Calculated properties

With HSE06, we obtain for a gold-for-magnesium substitution in MgO (magnesia) (global-minimum configuration found for each charge state) (remark: the spin is unsure; the supercell may bias an open shell's anisotropy; not checked against measurements) a CTL (+1/0) referenced to the valence band edge, cell volume changed hydrostatically by -1.5% of 2.454 eV, a CTL (+1/0) referenced to the valence band edge, cell volume changed hydrostatically by +1.5% of 2.370 eV, a defect level (+1/0) above Ev with -2% biaxial strain in the (001) plane, in the energetically preferred orientation of 2.206 eV, a defect level (+1/0) above Ev with +2% biaxial strain in the (001) plane, in the energetically preferred orientation of 2.176 eV, a defect level E(+1/0) − Ev in the most stable orientation, uniaxially stressed along [110] to -1% strain of 2.344 eV and a defect level E(+1/0) − Ev in the most stable orientation, uniaxially stressed along [110] to +1% strain of 2.319 eV. Calculations on a copper-for-boron substitution in cubic boron nitride (global-minimum configuration found for each charge state) with HSE06 (remark: not checked against measurements) yield a CTL (0/-1) referenced to the valence band edge, cell volume changed hydrostatically by -1.5% of 1.906 eV, a CTL (0/-1) referenced to the valence band edge, cell volume changed hydrostatically by +1.5% of 1.850 eV, a defect level (0/-1) above Ev with -2% biaxial strain in the (001) plane, in the energetically preferred orientation of 1.893 eV, a defect level (0/-1) above Ev with +2% biaxial strain in the (001) plane, in the energetically preferred orientation of 1.588 eV, a defect level E(0/-1) − Ev in the most stable orientation, uniaxially stressed along [110] to -1% strain of 1.836 eV and a defect level E(0/-1) − Ev in the most stable orientation, uniaxially stressed along [110] to +1% strain of 1.858 eV. With HSE06, we obtain for Al on Zr's site next to interstitial H in HfZrO4 in Pc (an ordered alloy, in its lowest form at each charge) (remark: not checked against measurements) a CTL (0/-2) referenced to the valence band edge, cell volume changed hydrostatically by -1.5% of 4.435 eV, a CTL (0/-2) referenced to the valence band edge, cell volume changed hydrostatically by +1.5% of 4.392 eV, a (0/-2) charge transition level above the VBM at -2% biaxial strain in the (001) plane of 4.370 eV, a (0/-2) charge transition level above the VBM at +2% biaxial strain in the (001) plane of 4.397 eV, a thermodynamic transition level ε(0/-2) relative to the valence band maximum, uniaxial stress along [100] giving -1% strain of 4.376 eV and a thermodynamic transition level ε(0/-2) relative to the valence band maximum, uniaxial stress along [100] giving +1% strain of 4.444 eV. Calculations on a nitrogen-for-carbon substitution neighboring an oxygen-for-carbon substitution in 4H-silicon carbide (global-minimum configuration found for each charge state) with HSE06 (remark: the pair may not be bound; its two charges lie on unlike sites or axes; not checked against measurements) yield a CTL (+2/+1) referenced to the valence band edge, cell volume changed hydrostatically by -1.5% of 1.730 eV, a CTL (+2/+1) referenced to the valence band edge, cell volume changed hydrostatically by +1.5% of 1.652 eV, a (+2/+1) charge transition level above the VBM at -2% biaxial strain in the (001) plane of 1.598 eV, a (+2/+1) charge transition level above the VBM at +2% biaxial strain in the (001) plane of 1.571 eV, a defect level E(+2/+1) − Ev in the most stable orientation, uniaxially stressed along [100] to -1% strain of 1.605 eV and a defect level E(+2/+1) − Ev in the most stable orientation, uniaxially stressed along [100] to +1% strain of 1.559 eV. Calculations on a zinc-for-gallium substitution in GaN (gallium(III) nitride) (global-minimum configuration found for each charge state) with HSE06 (remark: not checked against measurements) yield a CTL (0/-1) referenced to the valence band edge, cell volume changed hydrostatically by -1.5% of 0.380 eV, a CTL (0/-1) referenced to the valence band edge, cell volume changed hydrostatically by +1.5% of 0.386 eV, a (0/-1) charge transition level above the VBM at -2% biaxial strain in the (001) plane of 0.382 eV, a (0/-1) charge transition level above the VBM at +2% biaxial strain in the (001) plane of 0.293 eV, a defect level E(0/-1) − Ev in the most stable orientation, uniaxially stressed along [100] to -1% strain of 0.365 eV and a defect level E(0/-1) − Ev in the most stable orientation, uniaxially stressed along [100] to +1% strain of 0.377 eV. With HSE06, we obtain for beryllium at a substitutional site in C (carbon) in #227 (global-minimum configuration found for each charge state) a CTL (-1/-2) referenced to the valence band edge, cell volume changed hydrostatically by -1.5% of 2.256 eV, a CTL (-1/-2) referenced to the valence band edge, cell volume changed hydrostatically by +1.5% of 2.261 eV, a defect level (-1/-2) above Ev with -2% biaxial strain in the (001) plane, in the energetically preferred orientation of 2.184 eV, a defect level (-1/-2) above Ev with +2% biaxial strain in the (001) plane, in the energetically preferred orientation of 2.059 eV, a defect level E(-1/-2) − Ev in the most stable orientation, uniaxially stressed along [110] to -1% strain of 2.246 eV and a defect level E(-1/-2) − Ev in the most stable orientation, uniaxially stressed along [110] to +1% strain of 2.223 eV. With HSE06, we obtain for a fluorine-for-oxygen substitution in quartz (silicon dioxide) in #154 (global-minimum configuration found for each charge state) (remark: not checked against measurements) a CTL (+1/-1) referenced to the valence band edge, cell volume changed hydrostatically by -1.5% of 5.192 eV, a CTL (+1/-1) referenced to the valence band edge, cell volume changed hydrostatically by +1.5% of 5.186 eV, a (+1/-1) charge transition level above the VBM at -2% biaxial strain in the (001) plane of 5.217 eV, a (+1/-1) charge transition level above the VBM at +2% biaxial strain in the (001) plane of 5.162 eV, a defect level E(+1/-1) − Ev in the most stable orientation, uniaxially stressed along [100] to -1% strain of 5.194 eV and a defect level E(+1/-1) − Ev in the most stable orientation, uniaxially stressed along [100] to +1% strain of 5.168 eV. With HSE06, we obtain for Na on In's site in bixbyite In2O3 in Ia-3 (in its lowest form at each charge) (remark: its two charges lie on unlike sites or axes; not checked against measurements) a CTL (0/-2) referenced to the valence band edge, cell volume changed hydrostatically by -1.5% of 1.553 eV, a CTL (0/-2) referenced to the valence band edge, cell volume changed hydrostatically by +1.5% of 1.500 eV, a defect level (0/-2) above Ev with -2% biaxial strain in the (001) plane, in the energetically preferred orientation of 1.649 eV, a defect level (0/-2) above Ev with +2% biaxial strain in the (001) plane, in the energetically preferred orientation of 1.528 eV, a defect level E(0/-2) − Ev in the most stable orientation, uniaxially stressed along [110] to -1% strain of 1.567 eV and a defect level E(0/-2) − Ev in the most stable orientation, uniaxially stressed along [110] to +1% strain of 1.526 eV. Calculations on antisite zinc on the indium sublattice in InGaZnO₄ (IGZO) in #10 (cation-ordered supercell, global-minimum configuration found per charge state) with HSE06 (remark: the supercell may bias an open shell's anisotropy; not checked against measurements) yield a CTL (+1/0) referenced to the valence band edge, cell volume changed hydrostatically by -1.5% of 0.109 eV, a CTL (+1/0) referenced to the valence band edge, cell volume changed hydrostatically by +1.5% of 0.199 eV, a (+1/0) charge transition level above the VBM at -2% biaxial strain in the (001) plane of 0.138 eV, a thermodynamic transition level ε(+1/0) relative to the valence band maximum, uniaxial stress along [100] giving -1% strain of 0.179 eV and a thermodynamic transition level ε(+1/0) relative to the valence band maximum, uniaxial stress along [100] giving +1% strain of 0.125 eV. With HSE06, we obtain for a magnesium-for-aluminum substitution neighboring a nitrogen vacancy defect in AlN (aluminum nitride) (global-minimum configuration found for each charge state) (remark: not checked against measurements) a CTL (+2/+1) referenced to the valence band edge, cell volume changed hydrostatically by -1.5% of 1.137 eV, a CTL (+2/+1) referenced to the valence band edge, cell volume changed hydrostatically by +1.5% of 1.314 eV, a (+2/+1) charge transition level above the VBM at -2% biaxial strain in the (001) plane of 1.175 eV, a (+2/+1) charge transition level above the VBM at +2% biaxial strain in the (001) plane of 1.266 eV, a defect level E(+2/+1) − Ev in the most stable orientation, uniaxially stressed along [100] to -1% strain of 1.230 eV and a defect level E(+2/+1) − Ev in the most stable orientation, uniaxially stressed along [100] to +1% strain of 1.244 eV. Calculations on N on O's site in monoclinic HfO2 in P21/c (in its lowest form at each charge) with HSE06 (remark: the supercell may bias an open shell's anisotropy; its two charges lie on unlike sites or axes; not checked against measurements) yield a CTL (+2/-1) referenced to the valence band edge, cell volume changed hydrostatically by -1.5% of 1.726 eV, a CTL (+2/-1) referenced to the valence band edge, cell volume changed hydrostatically by +1.5% of 1.738 eV, a (+2/-1) charge transition level above the VBM at -2% biaxial strain in the (001) plane of 1.795 eV, a (+2/-1) charge transition level above the VBM at +2% biaxial strain in the (001) plane of 1.727 eV, a thermodynamic transition level ε(+2/-1) relative to the valence band maximum, uniaxial stress along [100] giving -1% strain of 1.750 eV and a thermodynamic transition level ε(+2/-1) relative to the valence band maximum, uniaxial stress along [100] giving +1% strain of 1.704 eV. Calculations on interstitial silicon in beta-silicon nitride in #176 (global-minimum configuration found for each charge state) with HSE06 (remark: the supercell may bias an open shell's anisotropy; not checked against measurements) yield a CTL (+2/+1) referenced to the valence band edge, cell volume changed hydrostatically by -1.5% of 2.196 eV, a CTL (+2/+1) referenced to the valence band edge, cell volume changed hydrostatically by +1.5% of 2.192 eV, a (+2/+1) charge transition level above the VBM at -2% biaxial strain in the (001) plane of 2.197 eV, a (+2/+1) charge transition level above the VBM at +2% biaxial strain in the (001) plane of 2.213 eV, a defect level E(+2/+1) − Ev in the most stable orientation, uniaxially stressed along [100] to -1% strain of 2.196 eV and a defect level E(+2/+1) − Ev in the most stable orientation, uniaxially stressed along [100] to +1% strain of 2.208 eV. With HSE06, we obtain for a vacancy of O next to a vacancy of Zn in wurtzite ZnO in P63mc (in its lowest form at each charge) (remark: not checked against measurements) a CTL (+2/+1) referenced to the valence band edge, cell volume changed hydrostatically by -1.5% of 0.018 eV, a CTL (+2/+1) referenced to the valence band edge, cell volume changed hydrostatically by +1.5% of 0.133 eV, a (+2/+1) charge transition level above the VBM at +2% biaxial strain in the (001) plane of 0.211 eV, a defect level E(+2/+1) − Ev in the most stable orientation, uniaxially stressed along [100] to -1% strain of 0.034 eV and a defect level E(+2/+1) − Ev in the most stable orientation, uniaxially stressed along [100] to +1% strain of 0.073 eV. Calculations on a chlorine-for-arsenic substitution in GaAs (gallium(III) arsenide) (global-minimum configuration found for each charge state) with HSE06 yield a CTL (+2/0) referenced to the valence band edge, cell volume changed hydrostatically by -1.5% of 1.066 eV, a CTL (+2/0) referenced to the valence band edge, cell volume changed hydrostatically by +1.5% of 1.138 eV, a defect level (+2/0) above Ev with -2% biaxial strain in the (001) plane, in the energetically preferred orientation of 0.819 eV, a defect level E(+2/0) − Ev in the most stable orientation, uniaxially stressed along [110] to -1% strain of 0.968 eV and a defect level E(+2/0) − Ev in the most stable orientation, uniaxially stressed along [110] to +1% strain of 1.065 eV. Calculations on a nitrogen-for-oxygen substitution neighboring hydrogen at an interstitial site in α-aluminum oxide in #167 (global-minimum configuration found for each charge state) with HSE06 (remark: the supercell may bias an open shell's anisotropy; not checked against measurements) yield a CTL (+1/0) referenced to the valence band edge, cell volume changed hydrostatically by -1.5% of 0.953 eV, a CTL (+1/0) referenced to the valence band edge, cell volume changed hydrostatically by +1.5% of 1.009 eV, a (+1/0) charge transition level above the VBM at -2% biaxial strain in the (001) plane of 0.963 eV, a (+1/0) charge transition level above the VBM at +2% biaxial strain in the (001) plane of 0.820 eV, a defect level E(+1/0) − Ev in the most stable orientation, uniaxially stressed along [100] to -1% strain of 0.981 eV and a defect level E(+1/0) − Ev in the most stable orientation, uniaxially stressed along [100] to +1% strain of 0.958 eV. With HSE06, we obtain for Cd on Si's site in zinc-blende SiGe in F-43m (an ordered alloy, in its lowest form at each charge) (remark: the spin is unsure; not checked against measurements) a CTL (0/-1) referenced to the valence band edge, cell volume changed hydrostatically by -1.5% of 0.293 eV, a CTL (0/-1) referenced to the valence band edge, cell volume changed hydrostatically by +1.5% of 0.296 eV, a defect level (0/-1) above Ev with -2% biaxial strain in the (001) plane, in the energetically preferred orientation of 0.259 eV, a defect level (0/-1) above Ev with +2% biaxial strain in the (001) plane, in the energetically preferred orientation of 0.124 eV, a defect level E(0/-1) − Ev in the most stable orientation, uniaxially stressed along [110] to -1% strain of 0.209 eV and a defect level E(0/-1) − Ev in the most stable orientation, uniaxially stressed along [110] to +1% strain of 0.279 eV. With HSE06, we obtain for germanium at a substitutional site neighboring a monovacancy in Si (silicon) (global-minimum configuration found for each charge state) (remark: the spin is unsure) a CTL (+1/0) referenced to the valence band edge, cell volume changed hydrostatically by -1.5% of 0.035 eV, a CTL (+1/0) referenced to the valence band edge, cell volume changed hydrostatically by +1.5% of 0.270 eV, a defect level (+1/0) above Ev with +2% biaxial strain in the (001) plane, in the energetically preferred orientation of 0.041 eV and a defect level E(+1/0) − Ev in the most stable orientation, uniaxially stressed along [110] to -1% strain of 0.010 eV. With HSE06, we obtain for an oxygen-for-fluorine substitution neighboring hydrogen at an interstitial site in CaF₂ (calcium fluoride) in #225 (global-minimum configuration found for each charge state) (remark: the pair may not be bound; the supercell may bias an open shell's anisotropy; not checked against measurements) a CTL (+2/+1) referenced to the valence band edge, cell volume changed hydrostatically by -1.5% of 1.197 eV, a CTL (+2/+1) referenced to the valence band edge, cell volume changed hydrostatically by +1.5% of 1.349 eV, a defect level (+2/+1) above Ev with -2% biaxial strain in the (001) plane, in the energetically preferred orientation of 1.012 eV, a defect level (+2/+1) above Ev with +2% biaxial strain in the (001) plane, in the energetically preferred orientation of 1.311 eV, a defect level E(+2/+1) − Ev in the most stable orientation, uniaxially stressed along [110] to -1% strain of 1.225 eV and a defect level E(+2/+1) − Ev in the most stable orientation, uniaxially stressed along [110] to +1% strain of 1.264 eV. Calculations on an oxygen vacancy defect neighboring a scandium vacancy defect in cubic scandia in #206 (global-minimum configuration found for each charge state) with HSE06 (remark: the supercell may bias an open shell's anisotropy; not checked against measurements) yield a CTL (-2/-3) referenced to the valence band edge, cell volume changed hydrostatically by -1.5% of 5.465 eV, a CTL (-2/-3) referenced to the valence band edge, cell volume changed hydrostatically by +1.5% of 5.386 eV, a defect level (-2/-3) above Ev with -2% biaxial strain in the (001) plane, in the energetically preferred orientation of 5.433 eV, a defect level (-2/-3) above Ev with +2% biaxial strain in the (001) plane, in the energetically preferred orientation of 5.301 eV, a defect level E(-2/-3) − Ev in the most stable orientation, uniaxially stressed along [110] to -1% strain of 5.422 eV and a defect level E(-2/-3) − Ev in the most stable orientation, uniaxially stressed along [110] to +1% strain of 5.386 eV. With HSE06, we obtain for a zinc-for-hafnium substitution in zircon-type hafnium orthosilicate (global-minimum configuration found for each charge state) (remark: not checked against measurements) a CTL (0/-2) referenced to the valence band edge, cell volume changed hydrostatically by -1.5% of 1.214 eV, a CTL (0/-2) referenced to the valence band edge, cell volume changed hydrostatically by +1.5% of 1.223 eV, a (0/-2) charge transition level above the VBM at -2% biaxial strain in the (001) plane of 1.249 eV, a (0/-2) charge transition level above the VBM at +2% biaxial strain in the (001) plane of 1.238 eV, a defect level E(0/-2) − Ev in the most stable orientation, uniaxially stressed along [100] to -1% strain of 1.235 eV and a defect level E(0/-2) − Ev in the most stable orientation, uniaxially stressed along [100] to +1% strain of 1.232 eV. With HSE06, we obtain for an oxygen vacancy defect neighboring hydrogen at an interstitial site in monoclinic zirconium dioxide (global-minimum configuration found for each charge state) (remark: the supercell may bias an open shell's anisotropy; not checked against measurements) a CTL (-1/-2) referenced to the valence band edge, cell volume changed hydrostatically by -1.5% of 5.152 eV, a CTL (-1/-2) referenced to the valence band edge, cell volume changed hydrostatically by +1.5% of 5.109 eV, a (-1/-2) charge transition level above the VBM at -2% biaxial strain in the (001) plane of 5.340 eV, a (-1/-2) charge transition level above the VBM at +2% biaxial strain in the (001) plane of 4.963 eV, a thermodynamic transition level ε(-1/-2) relative to the valence band maximum, uniaxial stress along [100] giving -1% strain of 5.150 eV and a thermodynamic transition level ε(-1/-2) relative to the valence band maximum, uniaxial stress along [100] giving +1% strain of 5.095 eV. With HSE06, we obtain for an aluminum-for-gallium substitution neighboring interstitial oxygen in beta-gallium(III) oxide (global-minimum configuration found for each charge state) (remark: the supercell may bias an open shell's anisotropy; not checked against measurements) a CTL (+1/0) referenced to the valence band edge, cell volume changed hydrostatically by -1.5% of 1.453 eV, a CTL (+1/0) referenced to the valence band edge, cell volume changed hydrostatically by +1.5% of 1.494 eV, a (+1/0) charge transition level above the VBM at -2% biaxial strain in the (001) plane of 1.455 eV, a (+1/0) charge transition level above the VBM at +2% biaxial strain in the (001) plane of 1.368 eV, a thermodynamic transition level ε(+1/0) relative to the valence band maximum, uniaxial stress along [100] giving -1% strain of 1.453 eV and a thermodynamic transition level ε(+1/0) relative to the valence band maximum, uniaxial stress along [100] giving +1% strain of 1.489 eV. Calculations on a phosphorus vacancy defect neighboring hydrogen at an interstitial site in GaP (gallium(III) phosphide) (global-minimum configuration found for each charge state) with HSE06 (remark: not checked against measurements) yield a CTL (+2/0) referenced to the valence band edge, cell volume changed hydrostatically by -1.5% of 0.776 eV, a CTL (+2/0) referenced to the valence band edge, cell volume changed hydrostatically by +1.5% of 0.964 eV, a defect level (+2/0) above Ev with -2% biaxial strain in the (001) plane, in the energetically preferred orientation of 0.478 eV, a defect level (+2/0) above Ev with +2% biaxial strain in the (001) plane, in the energetically preferred orientation of 0.806 eV, a defect level E(+2/0) − Ev in the most stable orientation, uniaxially stressed along [110] to -1% strain of 0.731 eV and a defect level E(+2/0) − Ev in the most stable orientation, uniaxially stressed along [110] to +1% strain of 0.855 eV.